With HSE, we obtain for a neutral sulfur vacancy (VS) (3-fold site) in GaSeS (P1, #1) (36-atom cell, μi = μi(pure element)) (remark: doubtful: it includes the strain energy of another functional's geometry) an E_form of 2.37 eV.
Calculations on oxygen-site germanium (GeO) (site 1 of 4) in grossite (CA2) (substitution level 1/28) with r2SCAN+D3(BJ) yield a substitution energy E_sub of 9.64 eV.
With r2SCAN+rVV10, we obtain for manganese-site platinum (PtMn) in MnCa2SbO6 (P21/m, #11) (substitution level 1/4) (remark: not the ground state; doubtful: it includes the strain energy of another functional's geometry) a substitution energy E_sub of 4.84 eV.
With GGA-PBEsol, we obtain for a neutral Si interstitial in SrCaZn2Si2 (P-3m1) (24-atom cell, from the pure elements) an E_form of 1.94 eV.
Calculations on cadmium-site indium (InCd) in zinc-blende cadmium selenide (substitution level 1/16) with DFT-LDA (remark: doubtful) yield a total spin magnetic moment of the cell of 0.497 μB and a largest atomic spin magnetic moment of 0.059 μB.
With HISS, we obtain for the (11-20) face of PdTi2N (R-3m, #166) (thickness t = 5.9 Å) a workfunction of 3.33 eV.
With r²SCAN, we obtain for In substituting for Zn in LaAu2Zn2 (I4/mmm) (1 in 10) a substitution energy E_sub of -0.09 eV.
With GGA-PBEsol, we obtain for AgAuPd (C2, #5) a formation energy per atom of -0.10 eV per atom.
With DFT-LDA, we obtain for antiperovskite tetramanganese nitride a DOS near EF (about ±0.4 eV) of 1.087 states/eV per atom, a spin polarization near EF of 0.31 % and a largest atomic spin magnetic moment of 3.889 μB. In experiments on it, the ordered moment is 3.53 μB (ε, for Mn, 300 K, corner site Mn I (0,0,0), neutron diffraction).
Calculations on a neutral magnesium vacancy (VMg) in MgSrBa2O (P4/mmm, #123) (30-atom cell, μi = μi(pure element)) with HSE (remark: doubtful: it includes the strain energy of another functional's geometry) yield an E_form of 0.82 eV.
Calculations on AgAuYCa (F-43m, #216) with vdW-DF-C09 (remark: doubtful: it includes the strain energy of another functional's geometry) yield a formation energy per atom of -0.60 eV per atom.
With PBEsol+DMFT, we obtain for AlCoMn2 (F-43m, #216) a largest screened d-shell local moment in the paramagnetic phase of 3.158 μB and a largest instantaneous d-shell magnetic moment of 3.415 μB.